P8SeS3 (Cm) by HSE06+D3(BJ) (remark: doubtful: it includes the strain energy of another functional's geometry) => energy of mixing from P2Se and P2S in the P21/m structure 0.307 meV/atom